Computed values

amorphous As13Te87 by r2SCAN with HSE06's shift (remark: a learned potential made the glass) -> refractive index at 1550 nm 4.903
amorphous B26Co59Y15 alloy by r²SCAN (remark: a learned potential made the glass) -> density 7.025 g/cm³, mean coordination 11.3, mean bond length 2.529 Å, formation energy -0.101 eV/atom